At the r2SCAN+rVV10 level, the hexagonal BN(0001)/fluorite CaF₂(111) interface shows a work per unit area to separate the interface into two free surfaces of 0.28 J/m^2, a d_min (film–substrate) of 2.93 Å and an interface dipole potential step ΔV of -0.25 eV.
At the r2SCAN+rVV10 level, the tetragonal AgInSe₂(101)/monoclinic CuNbO₃(110) interface shows a work per unit area to separate the interface into two free surfaces of 0.54 J/m^2, a d_min (film–substrate) of 2.15 Å and an interface dipole potential step ΔV of -0.24 eV.
At the r2SCAN+rVV10 level, Immm Sr2PdO3(001) on Fm-3m TmN(100) shows a work per unit area to separate the interface into two free surfaces of 1.34 J/m^2, a d_min (film–substrate) of 2.28 Å and an interface dipole potential step ΔV of -1.38 eV.
According to r2SCAN+rVV10, the rhombohedral Ba₂NF(101̄4)/cubic PbTiO₃(100) interface has a work per unit area to separate the interface into two free surfaces of 3.07 J/m^2, a d_min (film–substrate) of 1.81 Å and an interface dipole potential step ΔV of -2.36 eV.
At the r2SCAN+rVV10 level, a Pd(111) coating on SnO₂(101) (remark: this method failed a lab check: a work of adhesion's change between two substrates) shows a reversible work per unit area to separate the interface into two free surfaces of 1.72 J/m^2, a W_adh (upper limit 2 × metal surface energy) of 1.72 J/m^2 and a wetting angle of 95 °.
According to r2SCAN+rVV10, the fcc Cu(100)/tetragonal AgIn₅Se₈(001) interface (remark: this method failed a lab check: work of separation) has a work per unit area to separate the interface into two free surfaces of 1.22 J/m^2.
According to r2SCAN+rVV10, the tetragonal MnF₂(100)/tetragonal AgTaF₆(001) interface has a work per unit area to separate the interface into two free surfaces of 0.44 J/m^2, a d_min (film–substrate) of 2.29 Å and an interface dipole potential step ΔV of 0.70 eV.
At the r2SCAN+rVV10 level, the cubic Na₂Se(111)/rhombohedral ScCl₃(0001) interface shows a work per unit area to separate the interface into two free surfaces of 0.18 J/m^2, a d_min (film–substrate) of 2.92 Å and an interface dipole potential step ΔV of -0.30 eV.
According to r2SCAN+rVV10, the orthorhombic Ta₃S₂(010)/hexagonal Ti(0001) interface has a work per unit area to separate the interface into two free surfaces of 2.63 J/m^2, a d_min (film–substrate) of 2.32 Å and a contact potential difference (CPD) of 0.30 eV.
According to r2SCAN+rVV10, I4/mmm La2BiO2(103) on Fd-3m TiW(110) [bcc (110)] has a work per unit area to separate the interface into two free surfaces of 2.27 J/m^2, a d_min (film–substrate) of 2.01 Å and a contact potential difference (CPD) of -1.11 eV.
According to r2SCAN+rVV10, the cubic YPt₃(100)/InSe(0001) (P6₃/mmc) interface (remark: this method failed a lab check: work of separation) has a work per unit area to separate the interface into two free surfaces of 1.16 J/m^2.
According to r2SCAN+rVV10, the cubic GaN(100)/tetragonal HgCdTe₂(001) [zincblende (100)] interface has a work per unit area to separate the interface into two free surfaces of 1.81 J/m^2, a d_min (film–substrate) of 2.10 Å and an interface dipole potential step ΔV of 2.44 eV.
At the r2SCAN+rVV10 level, the orthorhombic HfSi₂(010)/C15 YNi₂(100) interface shows a work per unit area to separate the interface into two free surfaces of 4.29 J/m^2, a d_min (film–substrate) of 2.24 Å and a contact potential difference (CPD) of 0.46 eV.
At the r2SCAN+rVV10 level, the hexagonal V₂AlC(0001)/monoclinic Sb₂AsS₂(201̄) interface (remark: this method failed a lab check: work of separation) shows a work per unit area to separate the interface into two free surfaces of 3.09 J/m^2.
According to r2SCAN+rVV10, the cubic TaC(100)/cubic TmAu(100) interface has a work per unit area to separate the interface into two free surfaces of 2.81 J/m^2, a d_min (film–substrate) of 2.46 Å and a contact potential difference (CPD) of -0.07 eV.
At the r2SCAN+rVV10 level, a TiN(001) coating on diamond-type C(001) (remark: this method failed its lab check) shows a reversible work per unit area to separate the interface into two free surfaces of 2.30 J/m^2, a W_adh (upper limit 2 × metal surface energy) of 2.30 J/m^2 and a wetting angle of 73 °.
According to r2SCAN+rVV10, the tetragonal Rb₂HgO₂(001)/double perovskite Ca₃WO₆(001) interface has a work per unit area to separate the interface into two free surfaces of 0.97 J/m^2, a d_min (film–substrate) of 2.33 Å and an interface dipole potential step ΔV of -3.95 eV.
According to r2SCAN+rVV10, the pyrite-type PdSb₂(110)/cubic LaAlO₃(110) interface (remark: this method failed a lab check: work of separation) has a work per unit area to separate the interface into two free surfaces of 0.97 J/m^2.
According to r2SCAN+rVV10, the TiSi₂(001) (Fddd)/orthorhombic CuTe(001) interface has a work per unit area to separate the interface into two free surfaces of 0.95 J/m^2, a d_min (film–substrate) of 2.80 Å and a contact potential difference (CPD) of -0.93 eV.
At the r2SCAN+rVV10 level, Cmc21 Rb2Se3(010) on R-3m NaInS2(10-14) shows a work per unit area to separate the interface into two free surfaces of 0.42 J/m^2, a d_min (film–substrate) of 3.02 Å and an interface dipole potential step ΔV of -1.23 eV.
At the r2SCAN+rVV10 level, a CoAl(110) coating on LaScO₃(001) (remark: this method failed a lab check: a work of adhesion's change between two substrates) shows a reversible work per unit area to separate the interface into two free surfaces of 1.63 J/m^2, a W_adh (upper limit 2 × metal surface energy) of 1.63 J/m^2 and a wetting angle of 113 °.
According to r2SCAN+rVV10, the perovskite LaLuO₃(001)/SiC(110) (F4̄3m) interface has a work per unit area to separate the interface into two free surfaces of 2.46 J/m^2, a d_min (film–substrate) of 1.65 Å and an interface dipole potential step ΔV of -2.62 eV.
At the r2SCAN+rVV10 level, the orthorhombic PtSi(101)/orthorhombic LaGaO₃(001) interface (remark: this method failed a lab check: work of separation) shows a work per unit area to separate the interface into two free surfaces of 1.37 J/m^2.
According to r2SCAN+rVV10, the palmierite-type Ba₃V₂O₈(011̄2)/perovskite YScO₃(001) interface has a work per unit area to separate the interface into two free surfaces of 1.36 J/m^2, a d_min (film–substrate) of 2.32 Å and an interface dipole potential step ΔV of -1.31 eV.
According to r2SCAN+rVV10, the monoclinic SrAl₄O₇(100)/orthorhombic Bi₂TeO₆(110) interface has a work per unit area to separate the interface into two free surfaces of 2.45 J/m^2, a d_min (film–substrate) of 1.83 Å and an interface dipole potential step ΔV of -0.63 eV.
At the r2SCAN+rVV10 level, NiAl(110) on ScB2(10−11) (aluminium diboride structure) shows a reversible work per unit area to separate the interface into two free surfaces of 2.93 J/m^2, a W_adh (upper limit 2 × metal surface energy) of 2.93 J/m^2, a wetting angle of 62 ° and a metal–substrate distance of 1.83 Å.
At the r2SCAN+rVV10 level, the orthorhombic CaTiO₃(001)/cubic CdTe(110) interface shows a work per unit area to separate the interface into two free surfaces of 0.46 J/m^2 and a d_min (film–substrate) of 2.21 Å.
At the r2SCAN+rVV10 level, the cubic Gd₂O₃(110)/monoclinic Sr₂B₂O₅(001) interface shows a work per unit area to separate the interface into two free surfaces of 1.99 J/m^2, a d_min (film–substrate) of 2.25 Å and an interface dipole potential step ΔV of -0.15 eV.
According to r2SCAN+rVV10, the hexagonal WSe₂(0001)/tetragonal BaTiO₃(100) interface has a work per unit area to separate the interface into two free surfaces of 0.54 J/m^2, a d_min (film–substrate) of 2.96 Å and an interface dipole potential step ΔV of -0.32 eV.
At the r2SCAN+rVV10 level, the orthorhombic CaZrO₃(010)/cubic PbTiO₃(100) interface shows a work per unit area to separate the interface into two free surfaces of 3.04 J/m^2, a d_min (film–substrate) of 1.92 Å and an interface dipole potential step ΔV of -1.81 eV.
According to r2SCAN+rVV10, the tetragonal HfH₂(101)/orthorhombic ZnSb(010) interface (remark: this method failed a lab check: work of separation) has a work per unit area to separate the interface into two free surfaces of 1.24 J/m^2.
According to r2SCAN+rVV10, an Ir(111) coating on corundum-type Ga₂O₃(0001) (remark: this method failed a lab check: a work of adhesion's change between two substrates) has a reversible work per unit area to separate the interface into two free surfaces of 1.31 J/m^2, a W_adh (upper limit 2 × metal surface energy) of 1.31 J/m^2 and a wetting angle of 123 °.